DFT results

When the (102) surface of CdBeS2 (I-42d) (ending in S over Cd2Be2S2, from the bulk band edges) is calculated with DFT-HSE06, the electron affinity is 3.31 eV.
When HfTi2Ni4Sb4(101) (I-42m) (terminated by half a plane of Sb, with Ni beneath, from the bulk band edges) is calculated with DFT-HSE06, the electron affinity is 3.93 eV.
We ran DFT-HSE06 on cubic double perovskite Ba2YNbO6(100) (YNbO4-terminated, with O beneath, from the bulk band edges) and found that its electron affinity is 1.59 eV.
We ran DFT-r2SCAN on alpha-BaZr(PO4)2(100) (C2/m) (O-terminated, with O and P beneath, from the bulk band edges) and found that its electron affinity is 4.64 eV.